* diamond cubic Si (Fd$\bar{3}$m, No. 227), Sb-N pair ($\mathrm{Sb_{Si}}$–$\mathrm{N_{i}}$), charge +1, spin 1/2, about Cs symmetry, nucleus: Si with 1 N at 1.73 Å and 2 Si at 2.29 Å, with the most spin: PBEsol on HSE06 geometries (remark: sensitive to the k-mesh) net spin within the atom's Voronoi cell 0.278 electrons
* gaseous TiO(OH), name: hydroxooxotitanium: binary-encounter-Bethe (BEB) theory on Hartree-Fock orbitals with an ωB97M-V threshold (remark: not checked against measurements; its ionization threshold is unsure; Hartree-Fock's electronic state may differ from DFT's) total electron ionization (EI) cross-section maximum 7.25 Å², electron impact energy at maximum σ$_{ion}$ 89 eV
* quartz (SiO$_2$) (P3$_2$21, No. 154), As-Ge pair (AsSi–GeSi), charge 0, spin 1/2, about C1 symmetry, nucleus: Si with 4 O at 1.61 to 1.62 Å, 3.18 Å from the atom with the most spin: r2SCAN on HSE06 geometries (remark: this charge is never the stable one) net spin within the atom's Voronoi cell 0.005 electrons
* gas-phase dissociative ionization e⁻ + Si(CH2tBu)Cl3 → Si(CH2tBu)Cl2 + Cl⁺ + 2 e⁻: B2GP-PLYP-D3(BJ)//ωB97X-D3(BJ) (remark: not checked against measurements) 0 K thermochemical limit for the reaction 17.56 eV
* amorphous InGaZnO4 with 6.9 OH per nm², reaction O-H* + O-Ta(NMe2)4* → (O)2Ta(NMe2)3* + HNMe2 (later ligand exchange; following O-H* + Ta(NMe2)5 → O-Ta(NMe2)4* + HNMe2; the grafted Ta is bonded to two O of the surface), 1.16 nm² cell: r2SCAN+rVV10 (remark: this method missed its lab check on barriers; a higher saddle may lie on the way; one patch of a glass that a learned potential made) activation energy 0.96 eV, barrier for the back reaction of the adsorbed products 0.35 eV, E$_a$,overall incl. desorption (largest energy increase from any state to a later one) 1.59 eV
* wurtzite AlN with Mg on 2.08% of the cation sites and O on 2.08% of the anion sites, stress-free, one quasi-random Al47MgN47O cell, single domain: DFT (r2SCAN) (remark: the same calculation in r2SCAN+rVV10 missed its lab check) d33 piezoelectric coefficient 5.1 pm/V, d31 piezoelectric coefficient -2.1 pm/V, d15 piezoelectric coefficient -2.5 pm/V, effective piezoelectric coefficient d33,f of a clamped film along c 3.97 pm/V
* reaction SiFN(CH$_3$)$_2$* → N(CH$_3$)$_2$* + SiF* on Ni-terminated δ-Ni$_2$Si(100) (axes b < a < c): optB88-vdW//rev-vdW-DF2 (remark: not checked against measurements) ΔE$_r$ (each adsorbed species calculated separately) 0.45 eV
* reactant adduct of the vapor-phase abstraction step NbF$_5$ + CH$_3$ → NbF$_4$ + CH$_3$F, multiplicity = 2: PW6B95-D3(BJ)//ωB97X-D3(BJ) (remark: not checked against measurements) ΔH(298 K) relative to separated reactants -23.2 kJ/mol
* (111)-oriented polar orthorhombic Hf$_{0.5}$Zr$_{0.5}$O$_2$ (space group Pca2_1) between short-circuited (0001)-oriented ruthenium electrodes, 6 cation planes thick, ordered alloy, hcp Ru strained to fit the film, abrupt single-domain model, polarization counted from cubic fluorite, with 1/2 O added for each outermost cation at its top interface, polarized toward the top interface, at the interface that the polarization points away from: r2SCAN+rVV10 (remark: not checked against measurements) 2D density of Hf(film)···Ru(electrode) close contacts 15.5 per nm², shortest Hf(film)–Ru(electrode) distance 3.01 angstrom, mean interfacial bond length between film Hf and electrode Ru 3.43 angstrom
* wurtzite GaN doped with 8.33% Nd on the cation sites, fully relaxed, single Ga$_{44}$Nd$_4$N$_{48}$ SQS, single domain: DFT (LDA) (remark: the same calculation in r2SCAN+rVV10 missed its lab check) d33 piezoelectric coefficient 4.5 pm/V, d31 piezoelectric coefficient -2.3 pm/V, d15 piezoelectric coefficient -4.2 pm/V, effective piezoelectric coefficient d33,f of a clamped film along c 3.06 pm/V
* AgMo$_6$S$_8$ (R$\bar{3}$, No. 148), cell and coordinates from the r²SCAN meta-GGA: LAK ρλ along the a axis at constant λ 37.1 ×10⁻¹⁶ Ω m², ρλ along the c axis at constant λ 28.6 ×10⁻¹⁶ Ω m², resistivity-mean free path product ρλ in the constant-λ approximation (from the orientationally averaged conductivity) 33.8 ×10⁻¹⁶ Ω m²
* Ru(0001)-p(2×2)-O (θ = 1/4, hcp sites), surface Ru atom (bonded to O and 9 Ru, and to Cl of the adsorbate; 1.1 Å below the adsorbate-free surface's top heavy atom; one of 2 alike) beside intact adsorbed TaCl5, adsorbate coverage of 0.99 per nm²: r2SCAN on r2SCAN+rVV10 geometries net Bader charge of the ruthenium atom in the ground state 0.33 e, Bader charge on Ru in the core-hole state, including the charge of the hole 0.01 e
* Si-O scission by H$_3$PO$_4$(aq) in Si(OH)$_3$-OSn(OH)$_3$ (Sn silicate cluster), 3 added explicit waters, c(etchant) = 1 mol/L, along the associative path: ωB97M-V/SMD//B3LYP-D4 (remark: this method missed its lab check; the metal has fewer neighbors than in many solids, so may react far more easily than its film; the metal may hold too few waters; forms with a further bridge, which can be much lower, were left out) electronic part (gas phase) of the Gibbs activation barrier at 25 °C -17.8 kJ/mol, continuum solvation contribution to ΔG‡ at 25 °C 57.2 kJ/mol, ZPE contribution to ΔG‡ at 25 °C 7.1 kJ/mol, thermal enthalpy part of the Gibbs energy barrier at 25 °C -3.6 kJ/mol, activation entropy term −TΔS‡ at 25 °C 8.8 kJ/mol
* 6-cation-layer α-Ga$_2$O$_3$(0001) slab (corundum, R$\bar{3}$c) in vacuum, orientation given for a 5.0 × 5.0 × 13.4 Å bulk cell, each surface carrying 1 adsorbed H$_2$O per 22 Å²: r2SCAN+rVV10 (remark: not checked against measurements) separation of cation layers 1 and 2 (layer 1 outermost, mean of the two faces) 2.077 angstrom, separation of cation layers 2 and 3 (layer 1 outermost, mean of the two faces) 2.290 angstrom, separation of cation layers 3 and 4 (layer 1 outermost, mean of the two faces) 2.232 angstrom
* monoclinic HfO$_2$, Na replacing Hf (NaHf), total spin moment of 1 μB in the 0 charge state and 0 μB in the -1 charge state, with a metastable structure in the 0 charge state: DFT (r2SCAN) offset ΔQ of the potential energy curve minima for charge states 0 and -1 2.99 amu^½ Å, peak atomic displacement for the 0/-1 charge-state pair 0.15 angstrom
* Y$_6$Pt$_{13}$Ga$_4$ (Im$\bar{3}$m, No. 229), cell and coordinates from the r²SCAN meta-GGA: r2SCAN + spin-orbit coupling + Boltzmann transport with a constant mean free path (remark: not checked against measurements) orbital contribution to the transverse MR ratio (3-axis avg., B·λ = 100 T·nm) 2.0 %, orbital contribution to the transverse MR ratio (3-axis avg., B·λ = 1000 T·nm) 59 %, longitudinal orbital MR (three-axis average, field × mean free path = 100 T nm) 0.86 %, longitudinal orbital MR (three-axis average, field × mean free path = 1000 T nm) 23 %